First-principles data

clean NiSi(010) surface (indexed in Pnma with b as the shortest axis), surface Si atom (bonded to 4 Ni and Si, and to Cl and W of the adsorbate; 0.2 Å above the adsorbate-free surface's top heavy atom) beside intact adsorbed WOCl4, areal coverage of 0.89 per square nanometer by r²SCAN+rVV10 (remark: the thin slab distorts; the surface is metastable, as it has a lower form; at best metastable, as a reacted form is lower) → length of the shortest silicon–nickel bond 2.33 Å, maximum bond distance r_max(Si–Ni) 2.55 Å, interatomic distance between bonded Si atoms 2.50 Å, interatomic distance of the Si-Cl bond (substrate to adsorbate) 2.37 Å, interatomic distance of the Si-W bond (substrate to adsorbate) 2.52 Å